Simulation summary

* Ag3BiCl6 (R-3): HSE06 calculated electronic band gap 3.48 eV